| compound | system | functional | remark | result |
|---|---|---|---|---|
| amorphous InGaZnO4 with a low mass density of 5.24 g cm⁻³ | O atom (of a hydroxyl; neighbours Zn at 1.96 Å (which has 4 O), In at 2.13 Å (5 O); H at 0.966 Å; 0.97 Å from the defect) at interstitial H (charge +1; as a hydroxyl; nearest metals Zn at 2.5 Å, In at 2.7 Å, Ga at 3.2 Å, Ga at 3.4 Å and Zn at 3.5 Å) | r2SCAN ΔSCF | a learned potential made the glass; without the cell's charged background, about 0.2 eV higher per unit of positive charge | O 1s chemical shift in binding energy, referenced to the average of all O sites in the defect-free film 1.56 eV |
| α-quartz SiO2 | nitrogen–boron complex (N_O–B_Si), charge +1, spin 1/2, about C1 symmetry, nucleus: B with 2 O at 1.32 to 1.33 Å and 1 N at 1.54 Å, part of the defect, 1.54 Å from the atom with the most spin | r2SCAN on HSE06 geometries | - | ¹¹B quadrupolar coupling constant C_Q 3.53 MHz; atomic spin population (Voronoi partitioning) -0.008 electrons |
| adsorbed CH2CC on Al-terminated Al3Ta(110) | - | rev-vdW-DF2 | - | shortest C-Al distance (adsorbate C, surface Al) 1.97 angstrom; shortest C-Ta distance (adsorbate C, surface Ta) 2.34 angstrom; largest C-C bond length inside the adsorbate 1.41 angstrom; r(C–H) within the adsorbate 1.10 angstrom |
| SiMe3Cl adsorbed on bare hexagonal La2O3(0001) | coverage 0.83 per nm², intact | RPBE-D3//r2SCAN+rVV10 | not checked against measurements; at best metastable, as a reacted form is lower in r2SCAN+rVV10 | adsorption energy, negative when adsorption is favourable -0.42 eV |
| the reaction AlH(CH3)Cl* → AlH(CH3)* + Cl* on Al/Ni-terminated NiAl(110) | - | RPBE//rev-vdW-DF2 | this method puts whole depositions too far uphill | ΔE_rxn (species adsorbed separately) 0.50 eV |
| amorphous In-Ga-Zn oxide (In:Ga:Zn = 4:2:3) | In atom (bonded to 5 O; 3.18 Å from the defect) at interstitial H (charge -1; as H on metal; nearest metals Zn at 1.7 Å, Zn at 1.8 Å, In at 2.4 Å, In at 3.2 Å and Ga at 3.2 Å) | LAK on r2SCAN geometries | such values missed their lab check, which had only other elements; a learned potential made the glass; usually not the lowest form at this charge; includes a lasting rearrangement of the glass | ¹¹⁵In nuclear quadrupole coupling constant (C_Q) 156 MHz |
| interstitial Ca in amorphous SiBCN containing 8% H | charge state 0, averaged over the lowest-energy site in each cell | r²SCAN | the glass is a bond-switching model; the guest binds to a flaw of the glass in some cells | Q_B(Ca) 1.57 e; total spin magnetic moment 0 μ_B |
| hexagonal GaN | vacancy-mediated sulfur diffusion on the nitrogen sublattice, path: the lowest for long-range travel within one plane, charge +2 | GGA-PBEsol | the pair may not be bound; not checked against measurements | E_mig 3.82 eV |